Compound; Symmetry; System; Method; Result
Sn3Si5GeC3; #8; +3% biaxial strain in the (001) plane; r2SCAN; "longest C–neighbour distance in the first coordination sphere 2.306 Å; ε_⊥ (normal to the (001) plane) -0.941 %"
monoclinic BaCO3; -; at 4 GPa; r2SCAN; "longest C–neighbour distance in the first coordination sphere 1.286 Å; dilatation ΔV/V -11.82 %"
ordered Si1.5Ge0.5C3; #8; -0.75% biaxial strain in the (100) plane; HSE06; "longest C–neighbour distance in the first coordination sphere 1.904 Å; ε_⊥ (normal to the (100) plane) 0.317 %"
Ta6C5; #12; +1% biaxial strain in the (001) plane; r2SCAN; "longest C–neighbour distance in the first coordination sphere 2.265 Å; ε_⊥ (normal to the (001) plane) -0.704 %"
CH2ClF; #4; at 2 GPa; HSE06+D3; "longest C–neighbour distance in the first coordination sphere 1.084 Å; dilatation ΔV/V -16.08 %"
CH5NO2; #7; -; r2SCAN+D3(BJ); longest C–neighbour distance in the first coordination sphere 1.107 Å
C3BrN; #11; at 3 GPa; HSE06+D3; "longest C–neighbour distance in the first coordination sphere 1.352 Å; dilatation ΔV/V -20.56 %"
Co2C; #58; -; r2SCAN; longest C–neighbour distance in the first coordination sphere 1.884 Å
Ge5C3; #8; +2% biaxial strain in the (001) plane; r2SCAN; longest C–neighbour distance in the first coordination sphere 1.586 Å
ordered Ge0.5Si4.5C; #25; +0.8% uniaxial strain along [100]; r2SCAN; "longest C–neighbour distance in the first coordination sphere 2.070 Å; average transverse strain -0.194 %"
monoclinic AgCNS; -; at 12 GPa; PBEsol; "longest C–neighbour distance in the first coordination sphere 1.169 Å; dilatation ΔV/V -22.82 %"
SnCSi; Imm2; +1.2% biaxial strain in the (001) plane; r2SCAN; "longest C–neighbour distance in the first coordination sphere 2.240 Å; ε_⊥ (normal to the (001) plane) -1.045 %"
Mg2C3; #12; +3.6% uniaxial strain along [001]; HSE06; "longest C–neighbour distance in the first coordination sphere 1.321 Å; average transverse strain -1.170 %"
V3C2N; #71; +1.5% biaxial strain in the (001) plane; r2SCAN; "longest C–neighbour distance in the first coordination sphere 2.092 Å; ε_⊥ (normal to the (001) plane) -0.885 %"
C2INO; #2; at 4 GPa; HSE06+D3; "longest C–neighbour distance in the first coordination sphere 1.198 Å; dilatation ΔV/V -26.54 %"
Ge8SiC; #44; -3.6% biaxial strain in the (001) plane; r2SCAN; "longest C–neighbour distance in the first coordination sphere 2.137 Å; ε_⊥ (normal to the (001) plane) 2.521 %"